DFT results

Within r²SCAN, CsTh2TeSe2 in P-3m1 is found to have an E_form of -1.59 eV atom⁻¹.